| compound | case | method | remark | photon energy at which the O K-edge absorption cross section first reaches 0.25 Mb [eV] | O K-edge absorption centroid position in the 528–548 eV window [eV] | oxygen K-edge absorption peak energy (1st of 4 peaks) [eV] | position of the 2nd of 4 oxygen K-edge absorption peaks [eV] | photon energy at the 3rd of 4 O K-edge absorption maxima [eV] | O K-edge XANES peak energy (peak 4 of 4) [eV] |
|---|---|---|---|---|---|---|---|---|---|
| amorphous InGaZnO4 | O atom (neighbours Zn at 1.92 Å (which has 4 O), In at 2.00 Å (4 O), In at 2.07 Å (6 O)), defect-free, quenched sample 8, 1 eV broadening, energy scale calibrated to ZnO's measured peak | r²SCAN with a full core hole | such values missed their lab check; a learned potential made the glass | 531.39 | 538.59 | 533.5 | 537.5 | 540.2 | 544.9 |